Compound	Symmetry	Functional	Result
rhombohedral TiBaO3	R3m	at 0 K, r²SCAN	maximum clamped Pockels coefficient r^S 26.94 pm/V; largest product of refractive index cubed and clamped Pockels coefficient 310.5 pm/V; n³r^S/ε in the optimum orientation (ε ∥ applied field) 11.30 pm/V
K4TeO5	I4	at 0 K, r²SCAN	maximum clamped Pockels coefficient r^S 0.65 pm/V; maximum ratio of clamped n³r to the dielectric constant in the field direction 0.41 pm/V; maximum clamped electro-optic figure of merit n³r 2.8 pm/V
VO2F	Pc	at 0 K, r²SCAN	maximum clamped Pockels coefficient r^S 81.96 pm/V; maximum clamped electro-optic figure of merit n³r 1009.5 pm/V; maximum ratio of clamped n³r to the dielectric constant in the field direction 44.54 pm/V
Ba(IO3)2	Cm	at 0 K, r²SCAN+rVV10	maximum clamped Pockels coefficient r^S 9.89 pm/V; largest product of refractive index cubed and clamped Pockels coefficient 61.4 pm/V; n³r^S/ε in the optimum orientation (ε ∥ applied field) 7.71 pm/V
K2Ta2WO9	P31m	at 0 K, r²SCAN	maximum clamped Pockels coefficient r^S 41.97 pm/V; maximum ratio of clamped n³r to the dielectric constant in the field direction 4.09 pm/V; maximum clamped electro-optic figure of merit n³r 447.9 pm/V
RbAuI4O12	P1	at 0 K, r²SCAN	maximum clamped Pockels coefficient r^S 12.70 pm/V; largest product of refractive index cubed and clamped Pockels coefficient 103.2 pm/V; n³r^S/ε in the optimum orientation (ε ∥ applied field) 12.64 pm/V
CsHfO5H5	Cm	at 0 K, r²SCAN	maximum clamped Pockels coefficient r^S 5.48 pm/V; maximum clamped electro-optic figure of merit n³r 26.5 pm/V; maximum ratio of clamped n³r to the dielectric constant in the field direction 2.89 pm/V
BiCa2LiSe4	Pm	at 0 K, r²SCAN+rVV10	maximum clamped Pockels coefficient r^S 55.59 pm/V; largest product of refractive index cubed and clamped Pockels coefficient 1599.0 pm/V; n³r^S/ε in the optimum orientation (ε ∥ applied field) 64.75 pm/V
KLiCdTe2	P3m1	at 0 K, r²SCAN+rVV10	maximum clamped Pockels coefficient r^S 5.37 pm/V; largest product of refractive index cubed and clamped Pockels coefficient 69.4 pm/V; n³r^S/ε in the optimum orientation (ε ∥ applied field) 7.69 pm/V
In4Li12AsP7	C2	at 0 K, r²SCAN	maximum clamped Pockels coefficient r^S 5.23 pm/V; largest product of refractive index cubed and clamped Pockels coefficient 110.9 pm/V; n³r^S/ε in the optimum orientation (ε ∥ applied field) 8.25 pm/V
SnHgLi2Te4	I-4	at 0 K, r²SCAN+rVV10	maximum clamped Pockels coefficient r^S 11.54 pm/V; largest product of refractive index cubed and clamped Pockels coefficient 229.0 pm/V; n³r^S/ε in the optimum orientation (ε ∥ applied field) 19.46 pm/V
KNbSiO5	P41	at 0 K, r²SCAN	maximum clamped Pockels coefficient r^S 19.24 pm/V; maximum clamped electro-optic figure of merit n³r 131.0 pm/V; maximum ratio of clamped n³r to the dielectric constant in the field direction 4.84 pm/V
SrTe2O6	P3	at 0 K, r²SCAN	maximum clamped Pockels coefficient r^S 11.77 pm/V; maximum clamped electro-optic figure of merit n³r 95.2 pm/V; maximum ratio of clamped n³r to the dielectric constant in the field direction 4.36 pm/V
LaBaF5	Cm	at 0 K, r²SCAN	maximum clamped Pockels coefficient r^S 0.96 pm/V; maximum clamped electro-optic figure of merit n³r 3.9 pm/V; maximum ratio of clamped n³r to the dielectric constant in the field direction 0.30 pm/V
AlKH4	Cmcm	at 0 K, the Pockels tensor	maximum clamped Pockels coefficient r^S 0.00 pm/V; n³r^S/ε in the optimum orientation (ε ∥ applied field) 0.00 pm/V; largest product of refractive index cubed and clamped Pockels coefficient 0.00 pm/V
Zn2BO4H	P21	at 0 K, r²SCAN	maximum clamped Pockels coefficient r^S 1.62 pm/V; maximum ratio of clamped n³r to the dielectric constant in the field direction 1.37 pm/V; maximum clamped electro-optic figure of merit n³r 7.8 pm/V
YLaS3	R3c	at 0 K, r²SCAN	maximum clamped Pockels coefficient r^S 1.65 pm/V; maximum clamped electro-optic figure of merit n³r 22.2 pm/V; maximum ratio of clamped n³r to the dielectric constant in the field direction 1.44 pm/V
K2TeS2	Imm2	at 0 K, r²SCAN+rVV10	maximum clamped Pockels coefficient r^S 45.35 pm/V; largest product of refractive index cubed and clamped Pockels coefficient 809.7 pm/V; n³r^S/ε in the optimum orientation (ε ∥ applied field) 43.98 pm/V
TiZr2Ca3O9	Pnma	at 0 K, the Pockels tensor	maximum clamped Pockels coefficient r^S 0.00 pm/V; maximum ratio of clamped n³r to the dielectric constant in the field direction 0.00 pm/V; maximum clamped electro-optic figure of merit n³r 0.0 pm/V
KLiSeO4	Cc	at 0 K, r²SCAN	maximum clamped Pockels coefficient r^S 2.22 pm/V; maximum clamped electro-optic figure of merit n³r 8.2 pm/V; maximum ratio of clamped n³r to the dielectric constant in the field direction 1.56 pm/V
GaTeCl	P63mc	at 0 K, r²SCAN+rVV10	maximum clamped Pockels coefficient r^S 3.18 pm/V; largest product of refractive index cubed and clamped Pockels coefficient 36.9 pm/V; n³r^S/ε in the optimum orientation (ε ∥ applied field) 4.41 pm/V
AlSrSiN3	Cc	at 0 K, r²SCAN	maximum clamped Pockels coefficient r^S 1.79 pm/V; largest product of refractive index cubed and clamped Pockels coefficient 17.4 pm/V; n³r^S/ε in the optimum orientation (ε ∥ applied field) 1.56 pm/V
Bi3LaO4S2	Amm2	at 0 K, r²SCAN	maximum clamped Pockels coefficient r^S 8.92 pm/V; maximum clamped electro-optic figure of merit n³r 194.6 pm/V; maximum ratio of clamped n³r to the dielectric constant in the field direction 2.89 pm/V
tetragonal PbTeO3	-	at 0 K, r²SCAN+rVV10	maximum clamped Pockels coefficient r^S 2.25 pm/V; largest product of refractive index cubed and clamped Pockels coefficient 25.1 pm/V; n³r^S/ε in the optimum orientation (ε ∥ applied field) 1.01 pm/V